{"formula": "MnSiON", "sg": "Pca2_1", "xc": "DFT-HSE06", "theoretical band gap [eV]": 0.24}
{"formula": "NbNiPd2", "sg": "Pmmn", "xc": "DFT-r2SCAN", "Bader volume averaged over Nb sites [Å^3]": 12.7, "Bader volume averaged over Ni sites [Å^3]": 12.3, "Bader volume averaged over Pd sites [Å^3]": 16.1}